Computed values

Q: What does PBE give for KGeAsCl2 in P-6m2 (at 4.5 GPa)?
A: The electronic density of states near the Fermi level (within about 0.2 eV) is 1.043 states/eV per atom.